rev-vdW-DF2//r2SCAN+rVV10 gives methoxytrimethylsilane adsorbed on amorphous SiO2 surface bearing 4.1 OH groups per nm² (lateral cell area: 1.45 nm²) (remark: not checked against measurements; one patch of a glass that a learned potential made; the slab has a lower form) an E_ads of the molecule (negative = bound) of -0.98 eV.